First-principles data

InSbTe₄ (C2/m), (100) surface plane, 11.1 Å thick film / GGA-PBEsol / density of states within about 0.2 eV of the Fermi energy 0.607 states/eV per atom
Mg₂Sc₂Zr (I4/mmm) / v2-sregTM / density of states within about 0.2 eV of the Fermi energy 0.884 states/eV per atom
YPt₂Al (P6₃/mmc), (10-10) surface plane, 11.2 Å thick film / LDA (remark: doubtful) / density of states within about 0.2 eV of the Fermi energy 0.526 states/eV per atom
PrMnSi (P4/nmm), (100) surface, 3.9 Å film / r2SCAN+SOC / density of states within about 0.2 eV of the Fermi energy 1.167 states/eV per atom / largest on-site spin moment 3.283 μB / maximum absolute m_orb over all atomic sites 0.440 μB
WReS4 (Cm) / r2SCAN+D3(BJ) / density of states within about 0.2 eV of the Fermi energy 0.454 states/eV per atom
Au₆CuAl₂ (Fmmm) / vdW-DF3-opt1 / density of states within about 0.2 eV of the Fermi energy 0.286 states/eV per atom
Y5Ir2 (C2/c), (001) surface, 10.6 Å film / v2-sregTM / density of states within about 0.2 eV of the Fermi energy 1.040 states/eV per atom
ZrTiAs, film, in (100) orientation,, ≈8 Å thick, Ti → Ta substitution at the outermost Ti sites / HSE / density of states within about 0.2 eV of the Fermi energy 0.472 states/eV per atom
ScPtSn (P6₃mc) / MGGAC / density of states within about 0.2 eV of the Fermi energy 0.662 states/eV per atom
Ir4Ni (R-3m) / LDA / density of states within about 0.2 eV of the Fermi energy 1.246 states/eV per atom
Y₆Al₂O (Fm-3m), (111) surface plane, 10.9 Å thick film / HSE / density of states within about 0.2 eV of the Fermi energy 0.924 states/eV per atom
Hf₂TiIrO₈, film, in (010) orientation,, ~10 Å thick ({110} of the parent tetragonal lattice), outermost O replaced by S / GGA-PBEsol / density of states within about 0.2 eV of the Fermi energy 0.298 states/eV per atom / electron spin polarization in an energy window around E_F -69.09 % / largest on-site spin moment 0.430 μB
Ta₇Nb (I4/mmm), (100) surface plane, 9.3 Å thick film / r2SCAN+SOC (remark: doubtful) / density of states within about 0.2 eV of the Fermi energy 1.360 states/eV per atom
NdNi₂Ge₂ (I4/mmm) / HSE12 / density of states within about 0.2 eV of the Fermi energy 0.195 states/eV per atom / electron spin polarization in an energy window around E_F 20.92 % / largest on-site spin moment 3.071 μB
BaSnBi₂, film, in (001) orientation,, thickness ≈ 9 Å, indices referred to the ordered cell, Sb substituted for the outermost Bi / PBEsol+D3(BJ) / density of states within about 0.2 eV of the Fermi energy 0.630 states/eV per atom
TaSn₂ (P6₄22), (0001) surface plane, 9.8 Å thick film / GGA-PBEsol / density of states within about 0.2 eV of the Fermi energy 1.026 states/eV per atom